{"compound": "the reaction CH3OH* → CH2OH* + H* on Ir(111) precovered with 1.9 (MeCp) per nm²", "system": "1.61 nm² cell", "method": "rev-vdW-DF2", "length of the breaking C-H bond in the transition state [Å]": 1.53, "absolute value of the transition-state imaginary frequency, frozen slab [cm^-1]": 754, "q_Bader(ads) at the TS [e]": 0.00, "zero-point vibrational energy correction to the forward reaction barrier [eV]": -0.12}
{"compound": "the reaction Mo(CH2CHCHCH2)3* → Mo(CH2CHCHCH2)2(CH2CHCCH2)* + H* on Mo(110) precovered with 9.1 CO per nm²", "system": "1.75 nm² cell", "method": "rev-vdW-DF2", "length of the breaking C-H bond in the transition state [Å]": 1.67, "absolute value of the transition-state imaginary frequency, frozen slab [cm^-1]": 877, "q_Bader(ads) at the TS [e]": -0.82, "zero-point vibrational energy correction to the forward reaction barrier [eV]": -0.36}
{"compound": "the reaction Ru(CH2CHCH2)2(cod)* + O* → Ru(cyclo[CCH2CH2CHCHCH2CH2CH])(CH2CHCH2)2* + OH* on Ru(0001) precovered with 7.5 O per nm²", "system": "1.59 nm² cell, cod: 1,5-cyclooctadiene", "method": "rev-vdW-DF2", "remark": "the barrier may be too high, as the path starts above the reactants' lowest state", "length of the breaking C-H bond in the transition state [Å]": 1.41, "H-O bond length in the transition state (forming bond) [Å]": 1.25, "absolute value of the transition-state imaginary frequency, frozen slab [cm^-1]": 1349, "q_Bader(ads) at the TS [e]": -0.48, "zero-point vibrational energy correction to the forward reaction barrier [eV]": -0.22}
{"compound": "elementary step CH3CH2CH3* + * → CH3CH2CH2* + H* on Pt(111)", "method": "rev-vdW-DF2", "length of the breaking C-H bond in the transition state [Å]": 1.53, "absolute value of the transition-state imaginary frequency, frozen slab [cm^-1]": 921, "q_Bader(ads) at the TS [e]": 0.20, "zero-point vibrational energy correction to the forward reaction barrier [eV]": -0.12}
{"compound": "reaction Rh(acac)(CO)2* + O* → Rh(CH3C(O)CHC(CH2)O)(CO)2* + OH* on Rh(211) precovered with 7.9 O per nm²", "system": "1.78 nm² cell, acac: acetylacetonate", "method": "rev-vdW-DF2", "remark": "the barrier may be too high, as the path starts above the reactants' lowest state; the layer rearranges into a higher form than its reference, and a lower one may exist", "length of the breaking C-H bond in the transition state [Å]": 1.34, "H-O bond length in the transition state (forming bond) [Å]": 1.27, "absolute value of the transition-state imaginary frequency, frozen slab [cm^-1]": 1284, "q_Bader(ads) at the TS [e]": -0.78, "zero-point vibrational energy correction to the forward reaction barrier [eV]": -0.22}